| crystal | system | theory | remark | reactive adsorption energy from the gas (negative if exothermic) [eV] |
|---|---|---|---|---|
| AlMe2Cl adsorbed on bare Si(111), with adatoms and rest atoms (2×2) | coverage 0.65 per nm², reacted: split into AlCH3Cl (on Si) and CH3 (on Si), 1 Al-C bond opened | RPBE-D3//r2SCAN+rVV10 | the same calculation in r2SCAN+rVV10 missed its lab check; counts from the monomer, though the vapour can be largely dimers; other products may be lower | -2.23 |